Computed values

| crystal | symmetry | case | theory | result |
|---|---|---|---|---|
| Ag₃Rh₃Ni₆Al₄ | Cm | - | r2SCAN meta-GGA | DOS near EF (about ±0.4 eV) 0.835 states/eV per atom; Hill-averaged shear modulus GH 60.45 GPa; Young's modulus (Voigt–Reuss–Hill average) 162.7 GPa; Poisson's ratio (Voigt–Reuss–Hill average) 0.346; longitudinal sound velocity vl (polycrystalline) 5.436 km/s; transverse elastic wave velocity in the polycrystal 2.637 km/s |
| Mn₄Fe₄Co | I4/mmm | - | PBEsol+DMFT | theoretical Eg 0.00 eV |
| Pd₂BiTe | P6̄m2 | uniaxial strain ∥ [11̄00]: +2.4%, transverse dimensions constant | MACE-MPA-0 (machine-learned potential) | E(ε) − E(0) 4.342 meV atom⁻¹; axial stress under uniaxial loading (tensile positive) 2.508 GPa |
| KLaNb₂O₆ | C2/m | - | r2SCAN meta-GGA | heat of formation -2.84 eV per atom |